DFT results

a free-standing (001) film of 6 cation layers cut from polar orthorhombic (Pca21) HfO2, polar axis c, 1×2 cell, with 2 × (OH⁻ added on the positive face and H⁺ added on the negative face), doped with 1 Ce for Hf per 52 Å² cell, dopants in the outermost cation layer at the polarization's positive face | r2SCAN+rVV10 (remark: not checked against measurements) | mean effective coordination number of Ce: 4.6 | mean bond length of Ce: 2.201 Å | mean Bader charge of Ce: 2.35 e | mean change in the bond vectors far from the dopants: 0.01 Å